Formula & Symmetry & Case & Method & Remark & Surface formation energy [J/m²] \\
\hline
CrRh3 & Pm-3m & (111) surface, 6.5 Å film & r2SCAN meta-GGA & - & 2.19 \\
Ir$_3$Co$_2$(10$\bar{1}$1) surface & R$\bar{3}$m & 9.2 Å film & r2SCAN meta-GGA & - & 2.72 \\
MoVC2 & P-3m1 & (10-10) surface, 7.4 Å film & DFT (PBEsol) & - & 2.28 \\
Nb$_3$W$_4$Mo(110) surface & P4mm & 4.5 Å film & DFT (PBEsol) & - & 3.04 \\
V$_5$Ge(010) surface & Cmmm & 18.4 Å film & r2SCAN meta-GGA & - & 3.18 \\
SrSnS2 & P21/m & (010) surface, 6.2 Å film & HSE12s & doubtful: it includes the strain energy of another functional's geometry & 0.63 \\
Ca2Pt2In & C2/c & (100) surface, 9.7 Å film & r2SCAN meta-GGA & - & 1.08 \\
Ag$_7$Cu(100) surface & Cmmm & 7.8 Å film & EAM (force field) & - & 1.05 \\
LaZnRhGe$_2$(100) surface & I$\bar{4}$m2 & 4.2 Å film & optB88-vdW & doubtful: it includes the strain energy of another functional's geometry & 1.20 \\
MgNiSi(110) surface & Pnma & 10.1 Å film & DFT (PBEsol) & - & 1.83 \\
LaRuNiGa$_2$(100) surface & P4/nmm & 8.7 Å film & DFT (PBEsol) & - & 1.45 \\
Cu2SnTe3 & Imm2 & (100) surface, 8.6 Å film & r2SCAN+SOC & doubtful: it includes the strain energy of another functional's geometry & 0.34 \\
BaAg$_5$Zn$_2$(010) surface & Immm & 11.4 Å film & mBEEF & doubtful: it includes the strain energy of another functional's geometry & 0.66 \\
AgZnGaTe$_3$(010) surface & Cm & 4.3 Å film & HSE06 hybrid DFT & - & 0.18 \\
HfZr$_2$TiO$_8$(010) surface & Imm2 & 10.1 Å film & HSE06 hybrid DFT & doubtful: it includes the strain energy of another functional's geometry & 1.07 \\
Au$_5$Sn(10$\bar{1}$0) surface & R32 & 5.9 Å film & DFT (PBEsol) & - & 0.86 \\